DFT results

formula	case	functional	remark	shortest edge length of the pseudo-cubic unit cell [Å]	intermediate pseudo-cubic cell parameter [Å]	largest of the three pseudocubic cell lengths [Å]
polar o-phase of HfO2 (Pca2₁)	lattice-matched to the polar phase's (111) plane under +1% biaxial strain, in its own preferred orientation by energy	DFT (r2SCAN)	not checked against measurements	5.050	5.075	5.272
Mg-doped tetragonal (P42/nmc) HfO2 with Mg on 6.25% of cation sites and compensating vacancies on 3.12% of O sites	film constrained in plane to the (001) net of the polar phase, biaxially strained by 0%, own lowest-energy orientation, alloy modeled by one Hf30Mg2O62 SQS	r2SCAN+rVV10	not checked against measurements; the tetragonal cell is distorted, and is tetragonal only on average	5.024	5.051	5.204
Dy-doped tetragonal (P42/nmc) Hf0.5Zr0.5O2 with Dy on 18.8% of cation sites and compensating vacancies on 4.69% of O sites	stress-free, Hf13Zr13Dy6O61 SQS supercell, one configuration	DFT (LDA)	not checked against measurements; the tetragonal cell is distorted, and is tetragonal only on average; nearer to cubic than to tetragonal	5.077	5.084	5.085
tetragonal P42/nmc Hf0.5Zr0.5O2 with Sn substituting 37.5% of the cations	stress-free, Sn12Hf10Zr10O64 SQS supercell, one configuration	r2SCAN+rVV10	not checked against measurements	5.062	5.063	5.350
t-phase Hf0.5Zr0.5O2 (space group P42/nmc)	film constrained in plane to the (011) net of the polar phase, biaxially strained by -2%, own lowest-energy orientation, alloy modeled by one Hf16Zr16O64 SQS	DFT (r2SCAN)	not checked against measurements; the tetragonal cell is distorted, and is tetragonal only on average	5.130	5.130	5.161
Hf0.5Zr0.5O2 with the monoclinic P21/c structure, Cr acceptors on 18.8% of the cation sublattice, O-site vacancies (4.69%) providing charge compensation	stress-free, Hf13Zr13Cr6O61 SQS supercell, one configuration	DFT (r2SCAN)	not checked against measurements	5.114	5.115	5.280
La-doped tetragonal (P42/nmc) HfO2 with La on 6.25% of cation sites and compensating vacancies on 1.56% of O sites	film constrained in plane to the (111) net of the polar phase, biaxially strained by +1%, own lowest-energy orientation, alloy modeled by one Hf30La2O63 SQS	DFT (r2SCAN)	not checked against measurements; the tetragonal cell is distorted, and is tetragonal only on average	5.133	5.150	5.190
tetragonal (P42/nmc) HfO2 co-doped with 6.25 at.% Sc and 6.25 at.% Ta (cation basis)	stress-free, Hf28Sc2Ta2O64 SQS supercell, one configuration	DFT (LDA)	not checked against measurements	4.999	5.003	5.103
monoclinic (P21/c) HfO2 with Ba on 3.12% of the cation sites and compensating vacancies on 1.56% of the O sites	clamped to the polar phase's (001) plane at +3% biaxial strain, in its own lowest orientation, one quasi-random Hf31BaO63 cell	DFT-PBEsol	not checked against measurements	5.089	5.171	5.406
Ce-doped orthorhombic Pbcn HfO2 with 6.25% of cation sites doped	film constrained in plane to the (001) net of the polar phase, biaxially strained by -3%, own lowest-energy orientation, alloy modeled by one Hf30Ce2O64 SQS	r2SCAN+rVV10	not checked against measurements	4.895	5.094	5.788
tetragonal (P42/nmc) ZrO2 co-doped with 6.25 at.% Sc and 6.25 at.% Nb (cation basis)	stress-free, Zr28Sc2Nb2O64 SQS supercell, one configuration	DFT (LDA)	not checked against measurements	5.019	5.026	5.108
Sr-doped tetragonal (P42/nmc) HfO2 with Sr on 3.12% of cation sites and compensating vacancies on 1.56% of O sites	film constrained in plane to the (111) net of the polar phase, biaxially strained by +2%, own lowest-energy orientation, alloy modeled by one Hf31SrO63 SQS	r2SCAN+rVV10	not checked against measurements; the tetragonal cell is distorted, and is tetragonal only on average	5.085	5.098	5.220
antipolar orthorhombic (Pbca) ZrO2 with La on 12.5% of the cation sites and compensating vacancies on 3.12% of the O sites, with the dopants filling adjacent cation planes in turn, normal to the polar phase's a axis	relaxed lattice, Zr28La4O62 simulation cell	r2SCAN+rVV10	not checked against measurements	5.101	5.160	5.330
Sc-doped tetragonal (P42/nmc) HfO2 with Sc on 12.5% of cation sites and compensating vacancies on 3.12% of O sites	stress-free, Hf28Sc4O62 SQS supercell, one configuration	DFT (LDA)	not checked against measurements; the tetragonal cell is distorted, and is tetragonal only on average	5.012	5.012	5.063
monoclinic (P21/c) Hf0.5Zr0.5O2 with Al on 3.12% of the cation sites and F on 1.56% of the anion sites	stress-free, one quasi-random Zr16Hf15AlO63F cell	r2SCAN+rVV10	not checked against measurements	5.108	5.185	5.293
Ca-doped tetragonal (P42/nmc) Hf0.5Zr0.5O2 with Ca on 3.12% of cation sites and compensating vacancies on 1.56% of O sites	film constrained in plane to the (111) net of the polar phase, biaxially strained by +1%, own lowest-energy orientation, alloy modeled by one Zr16Hf15CaO63 SQS	DFT-PBEsol	not checked against measurements	5.078	5.078	5.191
tetragonal P42/nmc ZrO2 with Ce substituting 37.5% of the cations	stress-free, Zr20Ce12O64 SQS supercell, one configuration	DFT-PBEsol	-	5.197	5.201	5.255
antipolar orthorhombic (Pbca) ZrO2 with Be on 9.38% of the cation sites and compensating vacancies on 4.69% of the O sites	stress-free, one quasi-random Zr29Be3O61 cell	DFT (r2SCAN)	not checked against measurements	5.078	5.101	5.228
Y,Ga-codoped t-Hf0.5Zr0.5O2 (P42/nmc) with 6.25% Y and 6.25% Ga on the cation sublattice and 3.12% of O sites vacant for charge compensation	stress-free, Hf14Zr14Y2Ga2O62 SQS supercell, one configuration	hybrid DFT (HSE06)	not checked against measurements; the tetragonal cell is distorted, and is tetragonal only on average	5.081	5.095	5.161
HfO2 with the monoclinic P21/c structure, Fe acceptors on 18.8% of the cation sublattice, O-site vacancies (4.69%) providing charge compensation	stress-free, Hf26Fe6O61 SQS supercell, one configuration	r2SCAN+rVV10	not checked against measurements	5.092	5.112	5.259
vacancy-compensated Pb-doped HfO2 in the antipolar Pbca structure, 9.38% Pb on cation sites, 4.69% V_O on O sites	stress-free, Hf29Pb3O61 SQS supercell, one configuration	DFT (r2SCAN)	not checked against measurements	5.047	5.141	5.272
antipolar orthorhombic (Pbca) ZrO2 with Al on 3.12% of the cation sites, Ga on 3.12% of the cation sites and compensating vacancies on 1.56% of the O sites	stress-free, one quasi-random Zr30AlGaO63 cell	DFT (r2SCAN)	not checked against measurements	5.035	5.093	5.244
vacancy-compensated antipolar Pbca-ZrO2 (6.25 cation% Al, 6.25 cation% Y, 3.12% of O sites vacant)	stress-free, Zr28Al2Y2O62 SQS supercell, one configuration	DFT-PBEsol	not checked against measurements	5.045	5.074	5.211
tetragonal P42/nmc ZrO2 with Te substituting 6.25% of the cations	stress-free, Zr30Te2O64 SQS supercell, one configuration	r2SCAN+rVV10	not checked against measurements	5.104	5.107	5.229